Calculations on diffusive transport of hydrogen along the Σ3[11̄0](111) symmetric tilt GB in rhodium (fcc) with r2SCAN (remark: this method missed its lab check) yield an activation energy including any defect formation (along [1-10]) of 0.36 eV, an activation energy including any defect formation (along [11-2]) of 0.36 eV, an activation energy in the easiest direction minus the bulk's of -0.01 eV and an activation energy in the easiest direction minus the bulk's, plus the segregation energy of -0.01 eV.
Calculations on lattice diffusion of Cl in Cu with PBEsol (remark: the same calculation in r2SCAN missed its lab check) yield an activation energy including any defect formation of 1.60 eV.